{"compound": "IrSi", "space_group": "Pnma", "system": "dissolved Ge, rich limits set by the pure elements or spontaneous vacancies, ignoring other compounds", "method": "PBEsol on r2SCAN geometries", "remark": "the same calculation in r2SCAN missed its lab check", "Ir-rich equilibrium activation enthalpy of diffusion via V_Si, with its most stable site as the zero of energy [eV]": 3.40, "Q (V_Si mechanism, equilibrium, Si-rich, from the most stable site) [eV]": 5.00}